Calculated properties

hexafluorobutadiene adsorbed on W(110), with half a layer of O in threefold hollows (2×1), not dissociated, surface concentration 0.88E14 cm-2
functional: rev-vdW-DF2
shortest bond from adsorbate C to surface W: 2.22 Å

CF2 adsorbed on bare WC(0001), ending in W, coverage 1.14 per nm², intact
functional: rev-vdW-DF2
remark: at best metastable, as a reacted form is lower in r2SCAN+rVV10
shortest bond from adsorbate C to surface W: 2.10 Å